Simulation summary

Formula, Symmetry, Case, Theory, Remark, Result
Mg2AlTaO6, Fm-3m, -, MACE-MPA-0 (machine-learned potential), -, highest Γ-point phonon frequency of the simulation cell 928.8 1/cm
spinel cadmium gallate, -, -, DFT (PBEsol), -, highest Γ-point phonon frequency of the simulation cell 692.7 1/cm
Rb2HfI3Cl3, Fmm2, -, SevenNet-0 (machine-learned potential), -, highest Γ-point phonon frequency of the simulation cell 297.2 1/cm
potassium tantalum bismuth oxide K2TaBiO6, Fm-3m, -, r2SCAN meta-GGA, -, highest Γ-point phonon frequency of the simulation cell 841.0 1/cm
zinc-blende gallium phosphide, -, -, PBE+D3, -, highest Γ-point phonon frequency of the simulation cell 359.3 1/cm
ZnCdO2, P4/mmm, -, SevenNet-l3i5 (machine-learned potential), -, highest Γ-point phonon frequency of the simulation cell 459.3 1/cm
Cs2Sn2Cl3Br3, Amm2, -, PET-MAD-S 1.6 (machine-learned potential), -, highest Γ-point phonon frequency of the simulation cell 245.6 1/cm
InAuSn8 intermetallic, C222, -, SevenNet-0 (machine-learned potential), doubtful: it relaxed to a cell whose proportions differ from the given one's by over 8%, highest Γ-point phonon frequency of the simulation cell 111.7 1/cm
ordered CdSe0.75Te0.25, Pmm2, -, Stillinger-Weber (force field), -, highest Γ-point phonon frequency of the simulation cell 252.5 1/cm
ordered Na0.25Li0.75Cl, Pm-3m, -, PET-OMat-S (machine-learned potential), -, highest Γ-point phonon frequency of the simulation cell 265.4 1/cm; mixing enthalpy with respect to Fm-3m NaCl and Fm-3m LiCl 32.20 meV per atom
ordered Mg0.5Zn0.5Se, P3m1, -, DFT (PBEsol), -, highest Γ-point phonon frequency of the simulation cell 300.7 1/cm
BiSbO2Br2, -, sheet, PET-OMat-S (machine-learned potential), -, highest Γ-point phonon frequency of the simulation cell 506.6 1/cm
magnesium tin zinc oxide MgSnZn4O6, Cm, -, SevenNet-l3i5 (machine-learned potential), -, highest Γ-point phonon frequency of the simulation cell 514.0 1/cm
zirconium niobium boride ZrNbB4, Pmmm, -, PET-MAD-S 1.6 (machine-learned potential), -, highest Γ-point phonon frequency of the simulation cell 749.4 1/cm; mixing enthalpy with respect to P6/mmm ZrB2 and P6/mmm NbB2 -10.69 meV per atom
Ag4SeSO8, F222, -, SevenNet-l3i5 (machine-learned potential), -, highest Γ-point phonon frequency of the simulation cell 971.7 1/cm; mixing enthalpy with respect to Fddd Ag2SO4 and Fddd Ag2SeO4 -0.486 meV per atom
ordered Si0.75Ge0.25, P-4m2, -, Tersoff (force field), -, highest Γ-point phonon frequency of the simulation cell 517.9 1/cm; ΔE_mix vs. Fd-3m Si and Fd-3m Ge 5.782 meV per atom